First-principles data

DFT-r2SCAN run on monoclinic CaSn3S4 (Pm) finished: r2SCAN electronic dielectric constant = 13.43
DFT-r2SCAN run on Hf3AlC2 MAX phase, O_i finished: binding energy of a single interstitial O atom = 4.38 eV, relaxation volume Ω_rel of an interstitial oxygen atom = 7.4 Å³, change in total magnetic moment of the cell on adding one O atom = 0.00 μ_B